Calculated properties

Calculations on NiPtGe2 in Pmn2_1 with PBEsol yield a volume of 14.7 Å³/atom. Calculations on NiCoSi2 in P2_1 with r²SCAN yield a volume of 10.8 Å³/atom. Calculations on NiCo2Si6 in P-3m1 with PET-MAD-S 1.6 (machine-learned potential) yield a volume of 12.6 Å³/atom. Calculations on IrPtCu2Al8 in P422 with PBE yield a volume of 15.5 Å³/atom. With LDA, we obtain for WRuN2 in P3m1 a volume of 11.0 Å³/atom. With MACE-MPA-0 (machine-learned potential), we obtain for AlB3Sb4 in P-43m a volume of 20.9 Å³/atom. Calculations on V2YLaO8 in I-4m2 with PET-OMat-S+D3(BJ) (machine-learned potential) yield a volume of 14.4 Å³/atom. Calculations on MoHfP in P-62m with PET-MAD-S 1.6 (machine-learned potential) yield a volume of 15.7 Å³/atom.